Simulation summary

With DFT-HSE06, we obtain for a (11$\bar{2}$0)-oriented surface of ordered AlP$_{0.5}$As$_{0.5}$ in R3m, rhombohedral (17.9 Å thick) a CBM depth below vacuum of 4.22 eV.
Calculations on a (001)-oriented surface of NaCl-type yttrium monoselenide (11.4 Å thick) with DFT-r2SCAN yield a N(E) within ~0.2 eV of E$_F$ of 0.453 states/eV per atom.
Calculations on TiTaGe2Si2 in C2 with DFT-r2SCAN yield a cell volume per atom of 15.1 Å^3/atom.
Calculations on a sheet of WS2 with HSE06@PBE yield a CBM depth below vacuum of 3.32 eV.
Calculations on a (001)-oriented surface of Ga$_2$Al$_2$GeO$_8$ in C2/m, monoclinic (22.9 Å thick) with DFT-r2SCAN yield a ⟨d$_{NN}$⟩ of 1.825 angstrom, a slab thickness between the outermost nuclei of 22.12 angstrom and a shortest interatomic contact of 1.731 angstrom.
Calculations on Ti$_2$CN in P4/mmm, tetragonal with DFT-PBEsol yield a cell volume per atom of 9.6 Å^3/atom.
With MS2, we obtain for an isolated sheet of germanium monohydride in P$\bar{3}$m1, trigonal (number of layers: 3) a CBM depth below vacuum of 3.48 eV.
Calculations on BaTiSO$_2$ in P4/mmm, tetragonal with DFT-r2SCAN yield a cell volume per atom of 16.2 Å^3/atom.
Calculations on a (110)-oriented surface of Ti$_2$AgCu in P4mm, tetragonal (4.5 Å thick) with EAM (force field) yield an E$_{surf}$ of 1.33 J/m^2.
Calculations on a (001)-oriented surface of PtCo$_2$Si$_6$ in Immm, orthorhombic (5.8 Å thick) with DFT-PBE yield an E$_{vac}$ − E$_F$ of 4.83 eV.
Calculations on the (11-20) surface of InGaP2 in P3m1 (8.0 Å film) with DFT (LDA) yield a CBM depth below vacuum of 3.92 eV.
Calculations on W2HfMoSe8 in P1 with vdW-DF2 (remark: doubtful: so small a gap may close between the k-points) yield a calculated E$_g$ of 0.02 eV.
Calculations on a neutral interstitial hydrogen atom (H$_\text{i}$) in α-bismuth orthoarsenate (24 atoms/cell) with DFT-PBEsol yield a calculated largest energy gap near the Fermi level of 1.484 eV and a calculated ε(lowest unoccupied) − ε(highest occupied) of 0.584 eV.
With DFT-PBEsol, we obtain for a (11$\bar{2}$0)-oriented surface of ordered Ta$_{0.5}$Nb$_{0.5}$C in P$\bar{6}$m2, hexagonal (6.1 Å thick) a N(E) within ~0.2 eV of E$_F$ of 0.455 states/eV per atom.
With SCAN, we obtain for a neutral thallium antisite on the gallium site (Tl$_\text{Ga}$) in a sheet of TlGaSSe (pure-element reservoirs, 36-atom supercell) (remark: doubtful: it includes the strain energy of another functional's geometry) a ΔE$_f$ of 0.14 eV.
Calculations on aluminum at the tungsten position (Al$_\text{W}$) in TaWSe$_2$Te$_2$ in P$\bar{6}$m2, hexagonal (1 out of 4) with rev-vdW-DF2 yield a substitutional energy of 1.45 eV.
With DFT-PBEsol, we obtain for a (110) film of NiAl (about 10 Å thick, with Fe for the outermost Al) an E$_{vac}$ − E$_F$ of 4.80 eV.
Calculations on Ni2Au2In3Sn3 in P3m1 with DFT-PBEsol yield a formation enthalpy of -0.23 eV/atom.
With optB88-vdW, we obtain for the (11-20) surface of AgAl in R-3m (8.8 Å film) a N(E) within ~0.2 eV of E$_F$ of 0.389 states/eV per atom.
With DFT-PBEsol, we obtain for a (100)-oriented surface of CsCuO in Cmcm, orthorhombic (11.8 Å thick) an ionisation energy of 2.25 eV.
With DFT-r2SCAN, we obtain for ordered Sn$_{0.2}$Ge$_{0.8}$Te in Cm, monoclinic a cell length a of 7.354 angstrom, a b of 21.26 angstrom, a unit-cell parameter c of 4.440 angstrom and a cell angle beta (conventional cell) of 123.1 deg.
With DFT-PBE, we obtain for ordered Mo$_{0.5}$W$_{0.5}$Si$_2$ in Cmmm, orthorhombic a cell volume per atom of 13.6 Å^3/atom.
Calculations on SiGe2N4 in Imma with DFT-PBE yield an average distance between Ge and its 4 nearest neighbours of 1.943 angstrom.
With DFT-PBEsol, we obtain for MgZnAl4Se8 in F-43m a mean electronic dielectric constant ε$_∞$ of 7.660, a n$_∞$ (orientational average) of 2.768 and an extraordinary minus ordinary refractive index of 0.000.